Q: What does LAK on r2SCAN geometries give for an O atom (bonded to 1 In and 2 Ga; 3.75 Å from the defect) at an O vacancy holding one H (charge +1; as H on metal; the missing O was bonded to 2 In and 1 Ga; nearest metals In at 1.8 Å, In at 2.0 Å, Ga at 2.8 Å, In at 3.6 Å and Ga at 3.7 Å) in a-In-Ga-O (cation ratio In:Ga = 1:1) (remark: such values missed their lab check; a learned potential made the glass; includes a lasting rearrangement of the glass)?
A: The ¹⁷O quadrupole coupling constant (C_Q) is 3.23 MHz.

Q: What does DFT-r2SCAN give for an O atom (neighbours In at 2.09 Å (which has 5 O), In at 2.13 Å (6 O), In at 2.13 Å (5 O), In at 2.58 Å (6 O); 2.78 Å from the defect) at an O vacancy holding two H (charge 0; as two H on metals; the missing O was bonded to 4 In; nearest metals In at 2.0 Å, In at 2.2 Å, In at 2.3 Å, In at 2.6 Å and In at 3.7 Å) in amorphous In₂O₃ (a-In₂O₃) (remark: such values missed their lab check; a learned potential made the glass; the sign means little, as η is near 1)?
A: The ¹⁷O quadrupole coupling constant (C_Q) is 3.50 MHz and the EFG tensor asymmetry is 0.94.

Q: What does HSE06 on r2SCAN geometries give for an O atom (bonded to 2 In, 1 Ga and 1 Zn; 2.33 Å from the defect) at an O vacancy (charge +2; the missing O was bonded to 2 In, 1 Ga and 1 Zn; nearest metals Zn at 2.0 Å, In at 2.2 Å, Ga at 2.3 Å, In at 2.6 Å and Zn at 3.1 Å) in amorphous In-Ga-Zn oxide (In:Ga:Zn = 4:2:3) (remark: such values missed their lab check; a learned potential made the glass)?
A: The ¹⁷O quadrupole coupling constant (C_Q) is -3.04 MHz.

Task: estimate the DFT-r2SCAN result for an O atom (bonded to 1 Ga and 3 Zn; 3.88 Å from the defect) at an O vacancy holding one H (charge +1; as H on metal; the missing O was bonded to 1 In, 1 Ga and 2 Zn; nearest metals Ga at 1.8 Å, Zn at 2.0 Å, In at 2.1 Å, Zn at 2.7 Å and Zn at 3.0 Å) in amorphous In-Ga-Zn-O (In:Ga:Zn = 5:1:6) (remark: such values missed their lab check; a learned potential made the glass).
Answer: ¹⁷O quadrupole coupling constant (C_Q) 4.09 MHz and EFG tensor asymmetry 0.51

Q: What does HSE06 on r2SCAN geometries give for an O atom (bonded to 3 In at 2.13 to 2.21 Å) in amorphous In-Ga-Zn oxide (In:Ga:Zn = 4:1:1) (defect-free, quenched sample 1) (remark: such values missed their lab check; a learned potential made the glass)?
A: The ¹⁷O quadrupole coupling constant (C_Q) is 3.70 MHz.

Task: estimate the LAK on r2SCAN geometries result for an O atom (bonded to 3 In and 1 Zn; 3.48 Å from the defect) at interstitial H (charge +1; as a hydroxyl; nearest metals In at 2.6 Å, Zn at 2.7 Å, In at 2.7 Å, In at 2.7 Å and In at 2.8 Å) in amorphous In-Ga-Zn-O (In:Ga:Zn = 2:1:2) (remark: such values missed their lab check; a learned potential made the glass).
Answer: ¹⁷O quadrupole coupling constant (C_Q) -2.39 MHz

Q: What does DFT-r2SCAN give for an O atom (bonded to 3 In and 1 Zn; 3.85 Å from the defect) at interstitial H (charge +1; as a hydroxyl; nearest metals In at 2.3 Å, In at 2.5 Å, In at 2.6 Å, Ga at 2.6 Å and In at 3.2 Å) in amorphous In-Ga-Zn oxide (In:Ga:Zn = 5:1:3) (remark: such values missed their lab check; a learned potential made the glass; the sign means little, as η is near 1)?
A: The ¹⁷O quadrupole coupling constant (C_Q) is -1.30 MHz and the EFG tensor asymmetry is 0.94.

Q: What does DFT-r2SCAN give for an O atom (bonded to 1 In and 2 Ga at 1.85 to 2.08 Å) (the higher in coupling of 2 such) in amorphous In-Ga-Zn-O (In:Ga:Zn = 1:4:1) (defect-free quenched configuration #2) (remark: such values missed their lab check; a learned potential made the glass)?
A: The ¹⁷O quadrupole coupling constant (C_Q) is 6.69 MHz and the EFG tensor asymmetry is 0.51.